Within PBEsol on HSE06 geometries, the (P_Si + V_Si) complex in zinc blende carborundum (3C polytype, charge 0, spin 3/2, about Cs symmetry, nucleus: C with 3 Si at 1.83 to 1.84 Å, 3.38 Å from the atom with the most spin, mean of 2 alike) is found to have a carbon-13 contact hyperfine coupling of 35.4 MHz, a ¹³C anisotropic hyperfine parameter b (A∥ = a + 2b) of 16.5 MHz and a local spin population from Voronoi analysis of 0.584 electrons.
Within r2SCAN on HSE06 geometries, Al on C's site next to interstitial C in C [Fd-3m] (charge 0, spin 1/2, about C1 symmetry, nucleus: C with 4 C at 1.48 to 1.60 Å, 2.16 Å from the atom with the most spin) (remark: in a test radical the isotropic part was over 25% off the all-electron value) is found to have a carbon-13 contact hyperfine coupling of 60.4 MHz and a ¹³C anisotropic hyperfine parameter b (A∥ = a + 2b) of 5.83 MHz.